First-principles data

ScOsB2 in Pnma; DFT (r2SCAN); elastic constant (C11): 408 GPa; elastic constant (C12): 93.4 GPa; elastic constant (C13): 158 GPa; elastic constant (C22): 471 GPa; elastic constant (C23): 193 GPa; elastic constant (C33): 408 GPa
Cu2ZnB2O6 in P21/c; DFT (r2SCAN); elastic constant (C11): 82.7 GPa; elastic constant (C12): 54.1 GPa; elastic constant (C13): 88.9 GPa; elastic constant (C22): 243 GPa; elastic constant (C23): 119 GPa; elastic constant (C33): 232 GPa
Mg3Ni4As4 in Immm, orthorhombic; DFT (r2SCAN); elastic constant (C44): 43.2 GPa; elastic constant (C55): 22.9 GPa; elastic constant (C66): 31.7 GPa
AgVP2O7 in P21/c; r2SCAN+U; elastic constant (C44): 73.7 GPa; elastic constant (C55): 37.0 GPa; elastic constant (C66): 52.8 GPa; elastic constant (C15): -2.6 GPa; elastic constant (C25): -14.0 GPa; elastic constant (C35): 3.9 GPa
Bi4Sb2S9 in C2/c, monoclinic; r2SCAN+rVV10; elastic constant (C11): 39.8 GPa; elastic constant (C12): 17.9 GPa; elastic constant (C13): 23.4 GPa; elastic constant (C22): 31.4 GPa; elastic constant (C23): 22.5 GPa; elastic constant (C33): 31.7 GPa
thallic bromide in C2/m, monoclinic; r2SCAN+rVV10; elastic constant (C46): -1.9 GPa
In6MoO12 in R-3, rhombohedral; DFT (r2SCAN); elastic constant (C11): 248 GPa; elastic constant (C12): 132 GPa; elastic constant (C13): 126 GPa; elastic constant (C33): 289 GPa; elastic constant (C44): 79.6 GPa; elastic constant (C14): -15.0 GPa
La2In3Sn3 in Pmmm, orthorhombic; DFT (r2SCAN); elastic constant (C11): 86.1 GPa; elastic constant (C12): 44.5 GPa; elastic constant (C13): 42.9 GPa; elastic constant (C22): 83.4 GPa; elastic constant (C23): 42.4 GPa; elastic constant (C33): 86.8 GPa
Sr2Rh2Si in C2/c, monoclinic; DFT (r2SCAN); elastic constant (C11): 72.0 GPa; elastic constant (C12): 41.6 GPa; elastic constant (C13): 46.6 GPa; elastic constant (C22): 90.8 GPa; elastic constant (C23): 46.3 GPa; elastic constant (C33): 122 GPa
TiP2S6 in Fdd2, orthorhombic; r2SCAN+rVV10; elastic constant (C11): 17.7 GPa; elastic constant (C12): 9.4 GPa; elastic constant (C13): 3.3 GPa; elastic constant (C22): 23.6 GPa; elastic constant (C23): 15.5 GPa; elastic constant (C33): 57.6 GPa
TaNi6Zn in P4/mmm, tetragonal; DFT (r2SCAN); elastic constant (C11): 304 GPa; elastic constant (C12): 172 GPa; elastic constant (C13): 181 GPa; elastic constant (C33): 283 GPa; elastic constant (C44): 142 GPa; elastic constant (C66): 132 GPa
Y2FeRuO7 in Imma, orthorhombic; r2SCAN+U; elastic constant (C44): 85.4 GPa; elastic constant (C55): 100 GPa; elastic constant (C66): 101 GPa
Mg8Sn2Bi in C2/m, monoclinic; DFT (r2SCAN); elastic constant (C46): -0.7 GPa
Ca3Au4Sn2 in C2/m, monoclinic; DFT (r2SCAN); elastic constant (C44): 27.7 GPa; elastic constant (C55): 31.6 GPa; elastic constant (C66): 27.6 GPa; elastic constant (C15): -14.7 GPa; elastic constant (C25): -18.4 GPa; elastic constant (C35): -15.3 GPa
K4PdAs2S8 in P-1, triclinic; r2SCAN+rVV10; elastic constant (C45): 1.1 GPa; elastic constant (C46): 0.6 GPa; elastic constant (C56): -2.7 GPa
NdEr3S6 in P21/m, monoclinic; DFT (r2SCAN); elastic constant (C44): 41.0 GPa; elastic constant (C55): 38.8 GPa; elastic constant (C66): 27.7 GPa; elastic constant (C15): 0.5 GPa; elastic constant (C25): -1.0 GPa; elastic constant (C35): -9.6 GPa
MgBeSi2As4 in I-4, tetragonal; DFT (r2SCAN); elastic constant (C11): 114 GPa; elastic constant (C12): 50.0 GPa; elastic constant (C13): 54.3 GPa; elastic constant (C33): 114 GPa; elastic constant (C44): 56.5 GPa; elastic constant (C66): 52.4 GPa
AgSn2SbSe4 in P2/m, monoclinic; r2SCAN+rVV10; elastic constant (C11): 96.4 GPa; elastic constant (C12): 44.1 GPa; elastic constant (C13): 49.4 GPa; elastic constant (C22): 91.6 GPa; elastic constant (C23): 53.7 GPa; elastic constant (C33): 79.5 GPa
Zr2AgAl3 in R-3m, rhombohedral; DFT (r2SCAN); elastic constant (C11): 226 GPa; elastic constant (C12): 60.2 GPa; elastic constant (C13): 69.8 GPa; elastic constant (C33): 242 GPa; elastic constant (C44): 72.4 GPa; elastic constant (C14): -7.3 GPa
Zr2AuC in Cmcm, orthorhombic; DFT (r2SCAN); elastic constant (C11): 286 GPa; elastic constant (C12): 97.8 GPa; elastic constant (C13): 89.9 GPa; elastic constant (C22): 276 GPa; elastic constant (C23): 121 GPa; elastic constant (C33): 313 GPa
ZrTa2Nb2 in R-3m; DFT (r2SCAN); elastic constant (C11): 209 GPa; elastic constant (C12): 128 GPa; elastic constant (C13): 144 GPa; elastic constant (C33): 192 GPa; elastic constant (C44): 36.5 GPa; elastic constant (C14): 0.0 GPa
AgAsS2 in C2/c, monoclinic; DFT (r2SCAN); elastic constant (C11): 52.7 GPa; elastic constant (C12): 20.6 GPa; elastic constant (C13): 23.8 GPa; elastic constant (C22): 27.8 GPa; elastic constant (C23): 11.8 GPa; elastic constant (C33): 36.9 GPa
C8H12HgN2S2 in C2/c, monoclinic; r2SCAN+rVV10; elastic constant (C11): 20.7 GPa; elastic constant (C12): 11.2 GPa; elastic constant (C13): 16.9 GPa; elastic constant (C22): 31.4 GPa; elastic constant (C23): 7.7 GPa; elastic constant (C33): 23.3 GPa
MgSc5N6 in C2/m; DFT (r2SCAN); elastic constant (C11): 383 GPa; elastic constant (C12): 108 GPa; elastic constant (C13): 100 GPa; elastic constant (C22): 387 GPa; elastic constant (C23): 101 GPa; elastic constant (C33): 392 GPa